Calculated properties

r²SCAN gives an O atom (bonded to 4 In at 2.12 to 2.30 Å) (the lower in coupling of 2 such) in amorphous In-Ga-Zn-O (In:Ga:Zn = 10:1:1) (pristine structure from quench run 7) (remark: such values missed their lab check; a learned potential made the glass) a quadrupole coupling C_Q of ¹⁷O of -2.74 MHz and a field-gradient asymmetry η of 0.34.